DFT results

Task: estimate the PBEsol result for the band of the rock of CH3 bonded to C (mixed with the twist of CH2 bonded to C and Zn; 2 modes per cell) at the reacting site after the step Hf-O-H* + ZnEt2 → Hf-O-ZnEt* + C2H6 (earlier: HfCl4 binds at O-H and loses Cl as HCl, then H2O replaces the grafted group's Cl with OH, releasing HCl (three times)) on hydroxylated α-cristobalite SiO2(101) (single silanols, 4.9 OH/nm²) (1.6 nm² surface cell) (remark: not checked against measurements; another conformer than in r2SCAN+rVV10; the product may have lower forms).
Answer: infrared band strength per cell for out-of-plane polarisation 17 km/mol

Task: estimate the r2SCAN+rVV10 result for the band of the Si-N stretch of NH2 bonded to Hf and Si (the higher in wavenumber of 2 such; one mode per cell) at the reacting site after the step N-H* + N-Hf(NH2)3* → (N)2Hf(NH2)2* + NH3 (earlier: HfCl4 binds at N-H and loses Cl as HCl, then NH3 replaces the grafted group's Cl with NH2, releasing HCl (three times)) on β-Si3N4(0001) with surface densities of 6.0 nm⁻² for NH2 and 6.0 nm⁻² for NH (1.5 nm² surface cell) (remark: not checked against measurements; the product may have lower forms).
Answer: infrared band strength per cell for out-of-plane polarisation 24 km/mol

Q: What does r2SCAN+rVV10 give for the band of the C-H stretch of CH2 bonded to C and N (the 2nd highest in wavenumber of 4 such; 3 modes per cell) at the reacting site after the step Si-H* + Hf(NEt2)4 → Si-Hf(NEt2)3* + HNEt2 on 2×1-reconstructed (100) face of silicon with one hydrogen atom chemisorbed on every dimer atom (1.2 nm² surface cell) (remark: not checked against measurements; the product may have lower forms)?
A: The infrared band strength per cell for out-of-plane polarisation is 38 km/mol.

Task: estimate the PBEsol result for the band of the antisymmetric N-C stretch of CH3 bonded to N (mixed with the rock of CH3 bonded to N; 3 modes per cell) at the reacting site after the step C-H* + Hf(NMe2)4 → C-Hf(NMe2)3* + HNMe2 on diamond(111), with one H on each top C atom (0.9 nm² cell) (remark: not checked against measurements; the product may have lower forms).
Answer: infrared band strength per cell for out-of-plane polarisation 4.9 km/mol

Task: estimate the PBEsol result for the band of the antisymmetric Hf-O stretch of O bonded to three Hf and Mo (mixed with the symmetric Mo-F stretch of F bonded to Hf and Mo; the 2nd highest in wavenumber of 3 such; one mode per cell) at the reacting site after the step O-MoF5* + H2O → O-MoF4(OH)* + HF (earlier: MoF6 binds at O-H and loses F as HF) on hydroxylated m-HfO2(-111) (2.3 terminal OH and 2.3 μ-OH per nm²) (1.3 nm² surface cell) (remark: not checked against measurements; other bonds also changed, which the equation doesn't show; the product may have lower forms; rough, from few k-points).
Answer: sum of the two in-plane components of the infrared intensity per cell 18 km/mol

Task: estimate the rev-vdW-DF2 result for the band of the umbrella of CH3 bonded to Si (3 modes per cell) at the reacting site before the step Cl* + SiMe3* → SiMe3Cl (earlier: SiMe3Cl dissociates at its bond to Cl) on clean Ir(111) surface (1.0 nm² surface cell) (remark: not checked against measurements).
Answer: infrared band strength per cell for out-of-plane polarisation 2.6 km/mol

Task: estimate the rev-vdW-DF2 result for the band of the rock of CH3 bonded to Si (mixed with the bend of OH bonded to two Al; the highest in wavenumber of 3 such; 3 modes per cell) at the reacting site before the step O-SiMe3* + TiCl4 → O-TiCl3* + SiMe3Cl (earlier: SiMe3(NMe2) binds at O-H and loses NMe2 as HNMe2) on hydroxylated α-Al2O3(0001) surface with 15.3 bridging OH groups per nm² (1.4 nm² surface cell) (remark: not checked against measurements).
Answer: infrared band strength per cell for out-of-plane polarisation 36 km/mol

Task: estimate the rev-vdW-DF2 result for the band of the Al-O stretch of O bonded to Al, Ga and Zn (mixed with the Ga-O stretch of O bonded to Al, Ga and Zn; skeletal bend at Zn bonded to five O; one mode per cell) at the reacting site before the step AlMe2* → AlMe* + Me* (earlier: AlMe3 monomer dissociates at its bond to Me) on clean amorphous InGaZnO4 surface (1.2 nm² surface cell) (remark: not checked against measurements; one small patch, and a learned potential made the glass).
Answer: infrared band strength per cell for out-of-plane polarisation 32 km/mol